Simulation summary

TaNbMo6 [P4/mmm] / HISS / density of states within about 0.2 eV of the Fermi level: 0.344 states/eV per atom
orthorhombic Ti1 W3 [Pmm2], constrained to the W3Mo lattice / DFT (LDA) (remark: doubtful) / density of states within about 0.2 eV of the Fermi level: 0.901 states/eV per atom
monoclinic C6 Si3 Sn1 [Cm], at 10 GPa / DFT (r2SCAN) / density of states within about 0.2 eV of the Fermi level: 0.150 states/eV per atom
orthorhombic As4 Ba2 Hf1 Rh2 Ti1 [C222] / r2SCAN+SOC / density of states within about 0.2 eV of the Fermi level: 0.408 states/eV per atom